Calculated properties

Formula; Symmetry; Case; Theory; Remark; Maximum S²σ/τ at room temperature [×10¹⁰ W/(m K² s)]; Maximum S²σ/τ at 600 K [×10¹⁰ W/(m K² s)]; Maximum S²σ/τ at 900 K [×10¹⁰ W/(m K² s)]
P2S7; P21/c, No. 14; electron transport; r2SCAN + SOC; -; 8.7; 13; 14
Sr6GeO8; Fm-3m, No. 225; electron transport; HSE06 + SOC; -; 2.6; 7.4; 13
K2P2S6; Immm, No. 71; electron transport; HSE06 + SOC; -; 11; 24; 31
AgCd2GaS4; Pmn21, No. 31; p-type conduction; HSE06 + SOC; -; 9.0; 22; 32
LaYO2; R-3m, No. 166; electron transport; r2SCAN + SOC; The undoped crystal's own electrons and holes change the coefficient by 10 μV/K or more up to 10²⁰ per cm³ at 300 K, up to 10²¹ at 600 K and up to 10²¹ at 900 K, and the second set's often at heavier doping and lower temperature too. Those values hang on the overlap, and on giving electrons and holes the same relaxation time. r2SCAN can close a real gap. HSE06 gives these bands no gap; 14; 29; 27
Al2Si2O7; C2/m, No. 12; electron transport; r2SCAN + SOC; -; 2.7; 7.6; 14
Cd2P2O7; P-1; electrons; r2SCAN + SOC; -; 2.7; 7.6; 14
Al2Ge2O7; P21/c, No. 14; electron transport; r2SCAN + SOC; -; 2.6; 7.2; 13
ordered Mg0.75Zn0.25S; P-43m, No. 215; p-type conduction; HSE06 + SOC; -; 23; 62; 90
CaZrV2O8; I-4m2, No. 119; p-type conduction; HSE06 + SOC; -; 12; 30; 42
Ag2CdGeS4; Pmn21; electrons; HSE06 + SOC; -; 1.7; 4.8; 8.4
weberite-type Y3TaO7; C2221, No. 20; electron transport; HSE06 + SOC; -; 8.5; 18; 24
LaAgSeS; R-3m, No. 166; p-type conduction; HSE06 + SOC; -; 11; 30; 49
fluorite-type uranium dinitride; -; p-type conduction; HSE06 + SOC; -; 48; 110; 160
orthorhombic silver indium diselenide; -; p-type conduction; HSE06 + SOC; -; 5.0; 15; 27
ordered In0.5Al0.5N; I-42d, No. 122; electron transport; HSE06 + SOC; -; 1.9; 5.3; 9.5